First-principles data

Ca3N8TaZr4 (R-3m, no. 166) | r2SCAN | bulk modulus 208 GPa
FeO8V3 (P1, no. 1) | r2SCAN+U | bulk modulus 159 GPa
B2LaRh2 (Fddd, no. 70) | r2SCAN | bulk modulus 171 GPa
InS2Sn (R-3m, no. 166) | PBEsol | bulk modulus 63 GPa
BiCs2RbTe3 (Pnma, no. 62) | r2SCAN+rVV10 | bulk modulus 12 GPa
matlockite-type BiIO | r2SCAN+rVV10 | bulk modulus 37 GPa
Hf4TaNbAl2 (Amm2) | r2SCAN | bulk modulus 130 GPa
Ni2Ge (Pnma) | r2SCAN | bulk modulus 185 GPa
AgBiS2 (Pnma, no. 62) | r2SCAN | bulk modulus 40 GPa
MnNi8 (I4/mmm, no. 139) | r2SCAN | bulk modulus 204 GPa
N2Nb2Sc (R-3m, no. 166) | r2SCAN+D4 | bulk modulus 249 GPa
C6Ca2Li5Mg5P6 (P3m1, no. 156) | r2SCAN | bulk modulus 77 GPa
K5Fe8Te10 (I4/m) | r2SCAN | bulk modulus 27 GPa
Te3Zr (P21/m, no. 11) | r2SCAN+D4 | bulk modulus 30 GPa
PbScS3 (R-3) | r2SCAN | bulk modulus 42 GPa
CdIn (Cmcm, no. 63) | r2SCAN | bulk modulus 46 GPa
Ag2CdNiO4 (P2/c, no. 13) | r2SCAN+U | bulk modulus 131 GPa
O8Si2V3 (Pc, no. 7) | r2SCAN+U | bulk modulus 186 GPa
Cu4O8Si3 (R-3m, no. 166) | r2SCAN+U | bulk modulus 190 GPa
Cs3GaLiSb3Zn (P-6, no. 174) | r2SCAN+rVV10 | bulk modulus 24 GPa
AsCsSe4Sr (P21, no. 4) | r2SCAN+rVV10 | bulk modulus 17 GPa
F5NiRb2 (P4/mmm, no. 123) | r2SCAN+U | bulk modulus 28 GPa
Pt2In2As (P3m1) | r2SCAN | bulk modulus 104 GPa
BaF4Mg (Cmc21, no. 36) | r2SCAN | bulk modulus 61 GPa [lab value: bulk modulus 60.65 GPa (orthorhombic, 293 K, adiabatic, Hill average of single-crystal constants, ultrasonic pulse)]